Simulation summary

Tm3Pd3Ga8 in Immm, (112) slab; r2SCAN; E_surf 1.4 J/m²
MnGe2O6 in P4_2/mnm, (210) slab; r2SCAN (remark: may be polar); E_surf 1.4 J/m²
ordered CuHg0.5Zn2.5AlTe5 in C2, (10-1) slab; r2SCAN+rVV10; E_surf 0.5 J/m²
BiMg4Se2I in I-4, (101) slab; r2SCAN; E_surf 0.4 J/m²
TaMo3N6 in P6_3/mcm, (11-20) slab; r2SCAN; E_surf 1.9 J/m²
KB3CN2 in Amm2, (100) slab; r2SCAN; E_surf 0.5 J/m²
Gd7HfV7SiO32 in I222, (010) surface; r2SCAN; E_surf 0.9 J/m²
SrZr4N6 in P2/m, (001) slab; r2SCAN; E_surf 0.8 J/m²
Fe2IrAl2 in I4/mmm, (105) slab; r2SCAN; E_surf 2.1 J/m²
Ta3C2 in R3m, (10-14) slab; r2SCAN; E_surf 2.7 J/m²
Ir2Zn2Al in I4/mmm, (001) slab; r2SCAN; E_surf 1.0 J/m²
Sn7Ge24TcTe32 in R3m, (10-11) surface; r2SCAN+rVV10; E_surf 0.4 J/m²
TiNi2Pt in P4/mmm, (212) surface, no spin; r2SCAN; E_surf 2.4 J/m²
BaSc2Te4 in Cmcm, (001) slab; r2SCAN; E_surf 0.4 J/m²
Li6MgTe4 in P4_2/nmc, (100) slab; r2SCAN; E_surf 0.4 J/m²
Ta4CN3 in R3m, (01-15) slab; r2SCAN; E_surf 2.3 J/m²
Ba3Sn2Te6 in R-3c, (01-12) slab; r2SCAN (remark: perhaps lowered by a distortion); E_surf 0.3 J/m²
La3AlN in P6_3/mmc, (20-23) slab; r2SCAN; E_surf 0.9 J/m²
Na3ScF6 in P21/c, (001) surface; r2SCAN+rVV10; E_surf 0.6 J/m²
Li4CaO in I4/mmm, (001) slab; r2SCAN; E_surf 0.5 J/m²
GaNb3O9 in Pmc21, (102) surface; r2SCAN; E_surf 0.9 J/m²
Li2MgNi in F-43m, (331) surface, no spin; r2SCAN; E_surf 0.9 J/m²
kagome Fe3Sn2 in R-3m, (0001) surface; r2SCAN; E_surf 0.9 J/m²
ZrTiBi in I4/mmm, (116) surface; r2SCAN+rVV10; E_surf 1.4 J/m²